DFT results

According to GAM, H4SnNBr3 (R3) has a bulk modulus K of 11 GPa.
At the DFT-HSE06 level, BeHgMg2Te4 (P-42m, no. 111) shows a bulk modulus K of 43 GPa.
At the DFT-PBEsol level, Br6NiSr (R-3m, no. 166) shows a bulk modulus K of 17 GPa.
According to PET-MAD-S 1.6+D3(BJ) (machine-learned potential), Bi2In4PSb (I-4, no. 82) has a bulk modulus K of 45 GPa.
At the GFN1-xTB (tight binding) level, MoS4Ti (R3m, no. 160) (remark: doubtful: it relaxed to a cell whose proportions differ from the given one's by over 8%) shows a bulk modulus K of 54 GPa.
According to PET-MAD-S 1.6 (machine-learned potential), CaGaSiSr (Amm2, no. 38) has a bulk modulus K of 41 GPa.
At the PET-MAD-S 1.6 (machine-learned potential) level, Cd2HgS4Zn (R3m, no. 160) shows a bulk modulus K of 61 GPa.
According to DFT (LDA), Ga2Se5 (I4/m, no. 87) has a bulk modulus K of 30 GPa.